DFT results

compound & symmetry & system & method & specific surface energy [J/m2] \\
\hline
titanite (calcium titanosilicate) & C2/c, no. 15 & (110) face, terminated by O over CaSiO & r2SCAN & 1.19 \\